Calculated properties

HSE06+SOC gives holes in Sr₃P₃N₇ (P2/c, #13) a maximum S²σ/τ at room temperature of 14 ×10¹⁰ W/(m K² s), a maximum S²σ/τ at 600 K of 26 ×10¹⁰ W/(m K² s) and a maximum S²σ/τ at 900 K of 32 ×10¹⁰ W/(m K² s).